First-principles data

tetragonal Ag2ZnSiS4 [I-42m] | vdW-DF2 | reciprocal of the direction-averaged inverse hole effective mass 1.155 mₑ | G_VRH 18.59 GPa | isotropic Young's modulus in the Voigt–Reuss–Hill (VRH) scheme 49.73 GPa | second-order elastic constant C11 64.48 GPa | second-order elastic constant C12 42.08 GPa